| Crystal | Space group | Functional | Remark | Formation energy [eV per atom] |
|---|---|---|---|---|
| CdZn7Se8 | P3m1 | BLYP | - | -0.77 |
| Pb4TiZr4Sc | #83 | PET-OMat-S (machine-learned potential) | - | -0.15 |
| In4S4TeSe | Cm | LDA | doubtful: it includes the strain energy of another functional's geometry | -0.56 |
| Pb2Mn | #140 | HSE06 | not the ground state; doubtful: it includes the strain energy of another functional's geometry | 0.15 |
| Ta3BC3 | #44 | PBEsol | - | -0.20 |
| ScAg5As | P4/mmm | LDA | - | 0.01 |
| NaPbSb | P63mc | PBEsol | - | -0.18 |
| Ni2GaS3 | Cm | TM | doubtful: it includes the strain energy of another functional's geometry | -0.47 |
| Ti2Zr2Se7Te | Pm | rev-vdW-DF2 | - | -1.19 |
| PtNiO3 | #148 | RPA@r2SCAN | - | -0.76 |
| TiPbTeO6 | #188 | r2SCAN | - | -1.99 |
| Ce2PdRh5B2 | I4/mmm | r2SCAN | doubtful: it includes the strain energy of another functional's geometry | -0.74 |